* La2Zn3In3 (Pmmm, #47): r2SCAN La 5d PDOS at E_F (states/eV/La atom) 0.97, La 4f PDOS at E_F (states/eV/La atom) 0.078, Zn 3d PDOS at E_F (states/eV/Zn atom) 0.009, In 5s PDOS at E_F (states/eV/In atom) 0.024, In 5p PDOS at E_F (states/eV/In atom) 0.43
* C22H24O16Pr2 (P-1, #2): r²SCAN+rVV10 C44 11.6 GPa, C55 1.8 GPa, C66 6.8 GPa, C14 -3.9 GPa, C15 -2.6 GPa, C16 -0.2 GPa
* BaMg2GaSi (I4mm, #107): r2SCAN intraband plasma frequency 3.68 eV, v_F,rms 6.50 ×10⁵ m/s, λ × ρ_0 24.3 ×10⁻¹⁶ Ω m², lowest plasma frequency ω_p 2.83 eV, largest principal value of ω_p 4.04 eV, figure of merit ρλ along the optimal transport axis 21.2 ×10⁻¹⁶ Ω m²
* NaInGa2Br8 (P-3, #147): r²SCAN+rVV10 shifted to the HSE06 gap refractive index in the long-wavelength limit 1.90, electronic contribution to the dielectric constant 3.61, real part of the complex refractive index at 589 nm 1.95, long-wavelength Δn 0.020, optical anisotropy Δn (589 nm) 0.024, V_d 24
* Ca2Cu4Zn3Ga (P-4m2, #115): r2SCAN formation enthalpy -0.20 eV/atom
* Sc5Al4 (P6_3/mcm, #193): r2SCAN mean atoms-in-molecules (AIM) basin volume for Sc 13.2 Å^3, mean atoms-in-molecules (AIM) basin volume for Al 29.4 Å^3
* GdNi2Si2 (I4/mmm): r2SCAN mean atoms-in-molecules (AIM) basin volume for Gd 16.2 Å^3, mean atoms-in-molecules (AIM) basin volume for Ni 13.8 Å^3, mean atoms-in-molecules (AIM) basin volume for Si 15.6 Å^3
* YSc (P-3m1): r2SCAN cell volume per atom 29.3 Å³/atom
* Na3Ca3GaP4 (P6_3mc, #186): r²SCAN with spin–orbit coupling energy separation of the spin-split valence bands 0.00 meV, spin splitting Δ_CB 0.00 meV
* CsCaBiCl6 (P312): r²SCAN with spin–orbit coupling energy separation of the spin-split valence bands 14 meV, spin splitting Δ_CB 220 meV
* C28H34N8O4Se2 (P-1, #2): r²SCAN+rVV10 shifted to the HSE06 gap index of refraction at 589 nm along a principal axis tilted 47° from a 1.58, n at 589 nm along the indicatrix axis 43° from the crystallographic c axis 2.02, index of refraction at 589 nm along a principal axis tilted 43° from a 2.20
* LaHfGe (I4/mmm): r2SCAN lanthanum electric field gradient (V_zz) -0.85 ×10²¹ V/m², EFG asymmetry parameter η at the La site 0.00, magnitude of C_Q(La) 4.23 MHz, max. NQR freq. (La) 0.906 MHz, hafnium electric field gradient (V_zz) 5.50 ×10²¹ V/m², EFG asymmetry parameter η at the Hf site 0.48
* BaPd3Al5 (Cmcm, #63): r2SCAN hyperbolic spectral bandwidth Δ(ħω) 0.00 eV, absorptive part ε_2 of the interband dielectric function averaged from 800 to 2500 nm 40
* MgIrO4 (P2_1/c, #14): r2SCAN C44 137 GPa, C55 88.5 GPa, C66 131 GPa, C15 24.9 GPa, C25 -41.8 GPa, C35 1.0 GPa
* Rb2Sr(TeO3)2 (R-3m, #166): r2SCAN d_NN(Te–O) 1.86 Å, d_NN(Sr–O) 2.52 Å, d_NN(Rb–O) 2.93 Å
* Y4IrGe8 (Pmm2, #25): r2SCAN mean Bader charge on yttrium atoms 1.67 e, mean Bader charge on iridium atoms -1.45 e, mean Bader charge on germanium atoms -0.66 e
* Ca2Pt6Sb (C2/m, #12): r2SCAN hyperbolic spectral bandwidth Δ(ħω) 0.00 eV, absorptive part ε_2 of the interband dielectric function averaged from 800 to 2500 nm 42
* ScIr6Ga5 (Cmmm, #65): r2SCAN bare Drude plasma energy 3.69 eV, lowest bare plasma energy over all polarisations 3.45 eV, lowest plasmon energy 19.56 eV, opaque-surface solar absorptance α_sol 50 %, light transmittance τ_v of a 10 nm layer 29 %, hyperbolic spectral bandwidth Δ(ħω) 0.00 eV
* C7H6F2 (P2_1/c, #14): r²SCAN+rVV10 energy above hull (E_hull) 193 meV atom⁻¹, crystal binding energy relative to isolated atoms 4.99 eV/atom, density 1.51 g/cm3
* orthorhombic lanthanum dititanate (Cmc2_1, #36): r²SCAN shifted to the HSE06 gap direct optical absorption onset E_onset at 1 μm⁻¹ 4.64 eV, theoretical absorption threshold measured from the band-gap energy 0.19 eV, direct optical absorption onset E_onset at 10 μm⁻¹ 5.16 eV, α at 589 nm (direct transitions only) 0.00 per μm, ideal solar cell efficiency for a 0.5 μm thick absorber with direct absorption only 0.0 %
* Cu6SnO8 (Fm-3m, #225): r²SCAN+U absolute value of the spin moment μ_S at the Cu site (SOC included) 0.62 μ_B
* CaFeN3 (Cmcm, #63): r2SCAN cell volume per atom 12.7 Å³/atom
* Mo2MnB2 (P4/mbm, #127): r2SCAN shear modulus 191 GPa, Young's modulus E 466 GPa, negative ratio of transverse to axial strain 0.22, density 8.36 g/cm3, bulk modulus B 276 GPa, universal anisotropy 0.15
* KFeB4O6F3 (P2_1/c, #14): r²SCAN+U mean atoms-in-molecules (AIM) basin volume for K 19.7 Å^3, mean atoms-in-molecules (AIM) basin volume for Fe 9.4 Å^3, mean atoms-in-molecules (AIM) basin volume for B 1.2 Å^3, mean atoms-in-molecules (AIM) basin volume for O 12.5 Å^3, mean atoms-in-molecules (AIM) basin volume for F 14.5 Å^3
* C19H18O2 (Cc, #9): r²SCAN+rVV10 shifted to the HSE06 gap refractive index in the long-wavelength limit 1.81, electronic contribution to the dielectric constant 3.29, real part of the complex refractive index at 589 nm 1.88, long-wavelength Δn 0.269, optical anisotropy Δn (589 nm) 0.313, V_d 17
* La3CuAu3 (Imm2, #44): r2SCAN interband contribution to ε_2 at 3 eV 7.4, interband contribution to ε_2 at 5 eV 6.6
* Zr3Mn2Rh (P4/mmm, #123): r2SCAN Zr 4d PDOS at E_F (states/eV/Zr atom) 0.77, Mn 3d PDOS at E_F (states/eV/Mn atom) 0.83, Rh 4d PDOS at E_F (states/eV/Rh atom) 0.42
* Ni6OF11 (Amm2, #38): r²SCAN+U d_NN(Ni–O) 1.93 Å, d_NN(Ni–F) 1.98 Å
* Y2Ni4ZnSi3 (P-4m2, #115): r2SCAN incompressibility 142 GPa
* Ag2MgAsS4 (I-4, #82): r2SCAN cell volume per atom 23.2 Å³/atom
* AgIn2GaSn (P4/nmm, #129): r2SCAN N(E_F) 0.40 per eV per atom
* Ta3Al2N (P4_132, #213): r2SCAN mean Bader charge on tantalum atoms 0.48 e, mean Bader charge on aluminum atoms 0.19 e, mean Bader charge on nitrogen atoms -1.80 e